DFT results

At the MACE-MPA-0 (machine-learned potential) level, tetragonal MnNi₅P [P4/mmm, tetragonal] shows a bulk modulus of 185 GPa. At the PET-OMat-S (machine-learned potential) level, orthorhombic ZrMoSi [Pnma, orthorhombic] (ε_biax = +2% in the (100) plane) shows an energy relative to the unstrained cell of 12.59 meV/atom and a mean in-plane stress, positive in tension of 5.607 GPa.